Calculated properties

Hf4S3Se4Te (space group P3m1)
functional: HSE06+D3(BJ)
electronic DOS in a window of about ±0.4 eV centered on the Fermi energy: 0.145 states/eV per atom

Al7Ti3 (space group P-1), tin replacing aluminum (SnAl) (site 3 of 4), 1/21 substitution
functional: rev-vdW-DF2
electronic DOS in a window of about ±0.4 eV centered on the Fermi energy: 0.481 states/eV per atom

B2 RuV, rhenium replacing vanadium (Re_V), 1/16 substitution
functional: PBEsol
electronic DOS in a window of about ±0.4 eV centered on the Fermi energy: 1.291 states/eV per atom

In2Cu3PdZr2 (space group P-4m2), tin replacing indium (SnIn), 1/8 substitution
functional: vdW-DF2
electronic DOS in a window of about ±0.4 eV centered on the Fermi energy: 0.298 states/eV per atom